We ran PBEsol on r2SCAN geometries on Rh at the Si position (RhSi) in Ti3SiC2 (P6_3/mmc, no. 194) (remark: not checked against measurements) and found that its solution energy (against bulk Rh and bulk Si) is 0.79 eV.